DFT results

We ran r²SCAN on the cesium copper oxide CsCuO in Cmcm and found that its ρ_calc is 4.51 g/cm3, its energy relative to the most stable decomposition products is -57 meV atom⁻¹ and its cohesive energy Ec is 3.54 eV/atom.